bilayer of ZrSSe (Se-Zr-S from the bottom) on GaSe midway between AbbA BcA and AbbA CaB stacking, sites lettered from the bottom, anions in capitals, strained to a common lattice / rev-vdW-DF2 (remark: not checked against measurements) / change in electrostatic potential from the bottom vacuum to the top vacuum: -27.8 mV
a bilayer of HfSSe (Se-Hf-S from the bottom) on HfS2 in AbC BaC stacking, sites lettered from the bottom, anions in capitals, strained to a common lattice / rev-vdW-DF2 (remark: not checked against measurements) / change in electrostatic potential from the bottom vacuum to the top vacuum: -66.9 mV / interlayer C-mode frequency (rigid-layer approximation): 12.7 cm-1 / layer-breathing phonon frequency with the layers treated as rigid: 29.7 cm-1
a bilayer of ZrSSe (S-Zr-Se from the bottom) on HfSe2 midway between AbC AbC and AbC BcA stacking, sites lettered from the bottom, anions in capitals, strained to a common lattice / rev-vdW-DF2 (remark: not checked against measurements) / change in electrostatic potential from the bottom vacuum to the top vacuum: -84.2 mV
monolayer HfSSe on monolayer ZrS$_{2}$, Se-Hf-S from the bottom, in AbC BcA stacking, sites lettered from the bottom, anions in capitals, strained to a common lattice / rev-vdW-DF2 (remark: not checked against measurements) / change in electrostatic potential from the bottom vacuum to the top vacuum: 65.0 mV / interlayer C-mode frequency (rigid-layer approximation): 10.9 cm-1 / layer-breathing phonon frequency with the layers treated as rigid: 33.8 cm-1
bilayer of GaSe-type Ga2SSe (S-Ga-Ga-Se from the bottom) on SnS2 in AbC AbbA stacking, sites lettered from the bottom, anions in capitals, strained to a common lattice / optB86b-vdW (remark: not checked against measurements) / change in electrostatic potential from the bottom vacuum to the top vacuum: 312.5 mV / interlayer C-mode frequency (rigid-layer approximation): 18.2 cm-1 / layer-breathing phonon frequency with the layers treated as rigid: 29.5 cm-1
vdW bilayer of Al$_{2}$Te$_{3}$ with α-In$_{2}$Se$_{3}$-type layers stacked AcBbA BcCaB and their four-coordinate sides in contact, sites lettered from the bottom, anions in capitals / HSE06-D3(BJ) on r2SCAN+rVV10 geometries (remark: not checked against measurements) / change in electrostatic potential from the bottom vacuum to the top vacuum: -13.6 mV
HfSe$_{2}$ under SnSSe (S-Sn-Se from the bottom), AbC AcB-stacked bilayer, sites lettered from the bottom, anions in capitals, strained to a common lattice / optB86b-vdW (remark: not checked against measurements; rough, as the gap is nearly or fully closed) / change in electrostatic potential from the bottom vacuum to the top vacuum: 311.6 mV / interlayer C-mode frequency (rigid-layer approximation): 15.5 cm-1 / layer-breathing phonon frequency with the layers treated as rigid: 29.0 cm-1
antiparallel ZnBr$_{2}$/HfSe$_{2}$ heterobilayer (CdI$_{2}$-type ZnBr$_{2}$ on top) in AbC BaC stacking, sites lettered from the bottom, anions in capitals, strained to a common lattice / rev-vdW-DF2 (remark: not checked against measurements) / change in electrostatic potential from the bottom vacuum to the top vacuum: 49.0 mV / interlayer C-mode frequency (rigid-layer approximation): 11.3 cm-1 / layer-breathing phonon frequency with the layers treated as rigid: 27.3 cm-1
a bilayer of PtSSe (S-Pt-Se from the bottom) on HfS2 in AbC AcB stacking, sites lettered from the bottom, anions in capitals, strained to a common lattice / HSE06-D3(BJ) on r2SCAN+rVV10 geometries (remark: not checked against measurements) / change in electrostatic potential from the bottom vacuum to the top vacuum: 706.6 mV
a bilayer of ZrSSe (S-Zr-Se from the bottom) on SnSe2 in AbC BcA stacking, sites lettered from the bottom, anions in capitals, strained to a common lattice / optB86b-vdW (remark: not checked against measurements) / change in electrostatic potential from the bottom vacuum to the top vacuum: -8.9 mV / interlayer C-mode frequency (rigid-layer approximation): 11.1 cm-1 / layer-breathing phonon frequency with the layers treated as rigid: 29.4 cm-1
a bilayer of H-MoSeTe (Se-Mo-Te from the bottom) in AbA CbC stacking, sites lettered from the bottom, anions in capitals / optB86b-vdW (remark: not checked against measurements) / change in electrostatic potential from the bottom vacuum to the top vacuum: 1238.5 mV / interlayer C-mode frequency (rigid-layer approximation): 11.1 cm-1 / layer-breathing phonon frequency with the layers treated as rigid: 24.5 cm-1
a bilayer of PtSSe (Se-Pt-S from the bottom) on PtS2 midway between AbC AbC and AbC BcA stacking, sites lettered from the bottom, anions in capitals, strained to a common lattice / rev-vdW-DF2 (remark: not checked against measurements) / change in electrostatic potential from the bottom vacuum to the top vacuum: -525.8 mV
ZrSSe (S-Zr-Se from the top) on PtSe$_{2}$ halfway between AbC AcB and AbC BaC stacking, sites lettered from the bottom, anions in capitals, strained to a common lattice / optB86b-vdW (remark: not checked against measurements) / change in electrostatic potential from the bottom vacuum to the top vacuum: 13.2 mV
a parallel bilayer of GaSe-type InS on SnSe2 in AbC CaaC stacking, sites lettered from the bottom, anions in capitals, strained to a common lattice / optB86b-vdW (remark: not checked against measurements) / change in electrostatic potential from the bottom vacuum to the top vacuum: 10.3 mV